{"compound": "Si dangling bond bonded to two O atoms and one Si atom near the interface between SiO2 and Si(111)", "system": "at a depth of 1.4 Å in amorphous SiO2 from interface 1", "method": "r²SCAN", "remark": "one site in one model; shallow levels aren't counted", "stable charge with the Fermi level at the VBM of Si [e]": 1, "stable charge with the Fermi level at the CBM of Si [e]": 0.00}
{"compound": "interstitial H near the Si(001)/Si3N4 interface", "system": "interface 1, 2.1 Å deep in Si, 1 bonded Si neighbours when charged +1, 1 when charged -1", "method": "HSE", "remark": "one site in one model; shallow levels aren't counted; its depth differs with its charge", "stable charge with the Fermi level at the VBM of Si [e]": 1, "stable charge with the Fermi level at the CBM of Si [e]": 0.00}